formula, space group, case, functional, remark, result
rhombohedral AgV3S6, "R-3, no. 148", "(11-20) facet, 10.9 Å film", HSE06 hybrid DFT, -, ionization energy 6.0 eV
Cu5Rh, -, "(010) thin film, about 7 Å thick, with Ni for the outermost Cu", HSE12s, -, mean density of states in a window of roughly ±0.2 eV centred on EF 0.244 states/eV per atom; spin polarization around the Fermi energy -14.62 %; largest single-site spin moment (m_max) 1.051 μ_B
tetragonal Ga6Zn2Ba, "P4/mmm, no. 123", "germanium substituting for gallium (10-fold site), 1 in 24", r2SCAN meta-GGA, -, mean density of states in a window of roughly ±0.4 eV centred on EF 0.320 states/eV per atom
monoclinic Ga5As4Sb, "Cm, no. 8", "lead substituting for gallium (site 2 of 5), 1 in 15", AM05, -, calculated electronic gap between occupied and empty levels 0.000 eV
monoclinic RbFrO4, "C2/m, no. 12", "(010) facet, 8.5 Å film", MS0, -, mean density of states in a window of roughly ±0.2 eV centred on EF 1.961 states/eV per atom
cubic PtRhFe4, "F-43m, no. 216", "neutral rhodium-on-platinum antisite, 24-atom cell, from the pure elements", GGA-PBEsol, -, formation energy 0.5 eV
monoclinic Ca3Sr2Ba4, "C2/m, no. 12", "(010) facet, 9.3 Å film", r2SCAN+rVV10, -, vacuum work function 2.5 eV
TaRh2Ga, P4/mmm, "neutral Ga vacancy, 32-atom cell", r2SCAN meta-GGA, -, mean density of states in a window of roughly ±0.4 eV centred on EF 0.544 states/eV per atom
V10Mn, C2/m, "(100) surface, 20.6 Å film", GGA-PBEsol, -, mean density of states in a window of roughly ±0.2 eV centred on EF 1.399 states/eV per atom
trigonal AuMg3, "P31m, no. 157", "nickel substituting for gold, 1 in 18", optB88-vdW, doubtful: it includes the strain energy of another functional's geometry, substitution energy 1.2 eV
orthorhombic B3P2As, "Pmm2, no. 25", "neutral vacant boron site (site 3 of 4), 24-atom cell, from the pure elements", MS0, -, formation energy 3.7 eV
hexagonal MoTiCN, "P6_3mc, no. 186", "neutral vacant nitrogen site, 32-atom cell", r2SCAN meta-GGA, -, "avg. 1NN radial relaxation around the defect (+ outward, − inward) 0.093 Å; largest displacement magnitude among host-lattice atoms 0.144 Å"
Ca4O3F2, C2/m, "(110) surface, 12.6 Å film", DFT-LDA, -, ionization energy 4.4 eV
La2Se3, P21/m, "(110) surface, 11.3 Å film", HSE06 hybrid DFT, -, E_surf 0.6 J/m²
trigonal Ac2SiBr2, "P-3m1, no. 164", "ultrathin sheet, 3 layers", r2SCAN+D3(BJ), -, ionization energy 4.7 eV
SrEuAu2Zn4Ge2, Amm2, -, HSE06 hybrid DFT, -, mean density of states in a window of roughly ±0.4 eV centred on EF 0.280 states/eV per atom; spin polarization around the Fermi energy 0.83 %; largest single-site spin moment (m_max) 6.971 μ_B; alloy formation enthalpy from the I4mm parent compounds EuAuZn2Ge and SrAuZn2Ge -0.046 meV/atom